r²SCAN+U predicts that LiNiMn2O6 (R3) has a maximum on-site magnetic moment of 2.54 Bohr magnetons, a μ_0M_s of 0.00 T and a FM stabilisation energy against the most favourable competing order of -3 meV per magnetic atom.

r²SCAN predicts that NaSmMnO4 (I4mm) (remark: 4f moments left out) has a maximum on-site magnetic moment of 2.34 Bohr magnetons, a μ_0M_s of 0.00 T and a FM stabilisation energy against the most favourable competing order of -11 meV per magnetic atom.